Crystal	Space group	Case	Functional	Remark	Result
P adatom layer on NiSi(111) terminated by both Ni and Si atoms	-	cell cross-section 1.16 nm^2	rev-vdW-DF2	-	work function Φ at 0.9 nm⁻² 4.96 eV; mean atoms-in-molecules (Bader) net charge per adsorbate at 0.9 per square nanometre -0.80 e; work function Φ at 2.6 nm⁻² 4.95 eV; mean atoms-in-molecules (Bader) net charge per adsorbate at 2.6 per square nanometre -0.78 e; work function Φ at 5.2 nm⁻² 5.11 eV; mean atoms-in-molecules (Bader) net charge per adsorbate at 5.2 per square nanometre -0.79 e
cubic yttrium(III) oxide	No. 206	Vac_Y–Al_Y pair, charge -3, C1 symmetry, local vibrational mode: the 2nd highest of 2 found about its light atoms, mostly of atoms other than the defect's Al	r2SCAN	-	fraction of the mode's kinetic energy on one O atom 1.82 Å from the defect Al atom 0.59; fraction of the mode's kinetic energy on one O atom 1.84 Å from the defect Al atom 0.18; mode kinetic energy fraction on the defect Al 0.10; fraction of the mode's kinetic energy on one O atom 1.77 Å from the defect Al atom 0.02
germanium-I	-	Arᵢ, using elemental reference phases for the atomic chemical potentials	HSE06	an unsure finite-size correction; a lower state may be missing; not checked against measurements	energy of defect formation with the Fermi level at the gap centre 5.26 eV; ground-state defect charge for EF − EV = Eg/2 0.00 e; E_f(q = 0, EF = E_VBM) 5.26 eV
gas-phase ion-pair formation e⁻ + HiPr-fmd → (CH3)2CHNHCHNC(CH3)2⁺ + H⁻ + e⁻	-	parent molecule: N,N'-diisopropylformamidine	PBE0-D3(BJ)//ωB97X-D3(BJ)	not checked against measurements	thermochemical reaction threshold ΔE(0 K) 8.09 eV